Relaxed structures from a DFT study of Rh on Si's site in Si3N4 (P63/m)

They can include metastable forms, forms that only their symmetry keeps from distorting, and reference structures, such as a clean host or a free molecule. Many lattices were held, and may come from another functional. Learned potentials proposed many of the starting structures, and made any amorphous part.

A supercell with the defect (96 N, 1 Rh and 71 Si atoms, charge -1), relaxed in HSE06:
168
Lattice="0 -13.173 0 11.4082 -6.5865 0 -3.8027 6.5865 11.6245" pbc="T T T"
Rh 2.836 -14.257 0.617
N 8.654 -15.374 0.725
Si 10.027 -14.312 0.723
N 4.997 -13.061 0.718
N 8.982 -11.201 0.723
N 1.379 -11.095 0.724
Si -0.22 -10.475 0.724
Si 7.389 -10.522 0.725
N -0.008 -8.761 0.725
N 7.622 -8.808 0.727
N 4.83 -8.74 0.728
Si 1.588 -8.104 0.73
Si 9.226 -8.128 0.724
Si 6.254 -7.752 0.726
N 1.384 -6.386 0.732
N 9.031 -6.395 0.722
N 5.204 -4.807 0.724
N 1.124 -2.233 0.709
Si 5.49 -14.779 0.772
Si 3.637 -4.077 0.779
N 4.087 -2.495 0.979
Si 0.288 -2.659 2.139
N 10.392 -17.581 2.182
Si 7.873 -15.865 2.198
N 6.356 -15.056 2.231
N 9.988 -13.372 2.178
Si 5.114 -12.037 2.185
Si 2.18 -11.613 2.174
Si 9.827 -11.64 2.174
N 6.566 -11.058 2.159
N 3.79 -10.948 2.172
Si 4.017 -9.242 2.18
N 10.069 -8.565 2.172
N 2.437 -8.53 2.186
N 6.251 -6.827 2.198
Si 1.357 -5.452 2.196
Si 9.004 -5.449 2.177
Si 6.046 -5.112 2.188
N 2.797 -4.515 2.218
N 0.004 -4.387 2.185
N 7.623 -4.403 2.18
N 2.306 -13.289 2.267
Si 5.405 -14.692 3.644
Si 10.037 -14.32 3.63
N 5.187 -12.969 3.641
N 8.975 -11.212 3.621
Si -0.217 -10.487 3.642
Si 7.384 -10.53 3.616
N 0.001 -8.775 3.635
N 4.827 -8.763 3.641
N 7.619 -8.815 3.626
Si 1.591 -8.111 3.643
Si 9.219 -8.129 3.619
Si 6.247 -7.766 3.644
N 9.027 -6.397 3.634
N 5.195 -4.617 3.624
Si 3.598 -3.91 3.627
N 1.045 -2.206 3.639
Si 2.415 -1.139 3.615
N 8.671 -15.382 3.652
N 1.378 -11.14 3.654
N 1.372 -6.397 3.652
N 3.811 -2.189 3.66
Si 5.168 -12.02 5.088
Si 2.199 -11.652 5.087
N 3.795 -10.975 5.094
N 6.575 -11.004 5.076
Si 4.008 -9.262 5.091
N 2.428 -8.549 5.1
N -1.42 -6.788 5.076
N 6.203 -6.799 5.088
Si 1.378 -5.434 5.089
Si 8.992 -5.439 5.085
Si -1.594 -5.063 5.074
Si 6.016 -5.071 5.082
N -0.002 -4.395 5.089
N 2.79 -4.422 5.087
N 7.608 -4.401 5.08
Si 0.221 -2.681 5.077
Si 7.826 -2.686 5.087
N -1.367 -1.974 5.084
N 6.245 -1.967 5.094
N 2.377 -0.201 5.098
N -1.02 2.176 5.097
N 8.626 -15.363 6.535
N 5.208 -12.971 6.54
N 8.974 -11.181 6.511
Si 7.387 -10.492 6.524
N 4.81 -8.759 6.546
N 7.602 -8.776 6.536
Si 9.202 -8.104 6.533
Si -1.397 -7.734 6.527
Si 6.218 -7.741 6.544
N 1.404 -6.381 6.545
N 9.023 -6.378 6.542
N 5.175 -4.614 6.532
Si 3.587 -3.913 6.538
N 1.021 -2.181 6.539
N 3.8 -2.196 6.548
Si 5.393 -1.525 6.541
Si 2.418 -1.152 6.536
N 1.368 -11.198 6.55
Si -0.216 -10.494 6.555
N -0.009 -8.775 6.559
Si 1.584 -8.103 6.552
N -1.451 -6.763 7.943
Si 5.178 -12.021 7.991
N 3.794 -10.979 7.998
N 6.569 -10.985 7.976
Si 4.001 -9.263 7.999
N 2.408 -8.557 8.014
N 6.174 -6.784 7.987
Si 1.367 -5.428 7.991
Si 6.009 -5.061 7.986
Si -1.608 -5.032 7.975
N -0.004 -4.383 7.985
N 2.781 -4.424 7.994
N 7.6 -4.402 7.976
Si 0.208 -2.668 7.989
Si 7.815 -2.689 7.987
N 6.231 -1.981 7.987
N -1.368 -1.945 7.988
N 2.396 -0.207 7.996
Si -2.417 1.159 7.999
Si 2.2 1.521 8.001
N -1.016 2.191 8.017
Si 7.373 -10.45 9.42
N 4.829 -8.768 9.439
N 7.584 -8.74 9.444
Si -1.472 -7.664 9.428
Si 6.207 -7.716 9.445
N 1.383 -6.375 9.445
N 5.174 -4.621 9.443
N -2.42 -4.431 9.373
N 1.024 -2.174 9.441
N 3.812 -2.225 9.447
Si -2.217 -1.515 9.441
Si 5.409 -1.54 9.45
Si 2.442 -1.177 9.433
N -2.402 0.209 9.445
N 5.221 0.192 9.439
N -2.778 4.373 9.416
Si 1.574 -8.096 9.475
Si 3.583 -3.939 9.453
N 1.375 1.987 9.46
Si -0.224 2.7 9.488
N -0.046 -8.727 9.551
N -1.712 -6.6 10.698
Si 5.204 -12.032 10.893
N 3.816 -10.994 10.894
N 6.59 -10.985 10.883
Si 4.042 -9.282 10.896
N 2.479 -8.532 10.9
N 6.172 -6.776 10.898
Si 1.314 -5.437 10.895
Si -1.652 -4.962 10.851
Si 6.025 -5.047 10.895
N 2.766 -4.464 10.912
N -0.016 -4.355 10.902
N 7.611 -4.386 10.886
Si 0.214 -2.65 10.9
N 6.254 -1.981 10.895
N -1.37 -1.942 10.898
N 2.446 -0.241 10.878
Si -2.429 1.153 10.906
Si 2.234 1.474 10.888
N -0.994 2.122 10.924
Si -3.532 3.93 10.917
